DFT results

We ran r2SCAN on brownmillerite-type In₂O₅Sr₂ ((100) plane strained biaxially by +1.6%) and found that its CBM effective mass is 0.31 m₀. When Fe2ZnSi (P4/mmm) is calculated with vdW-DF2 (remark: doubtful: it includes the strain energy of another functional's geometry), the enthalpy of formation is 0.16 eV per atom.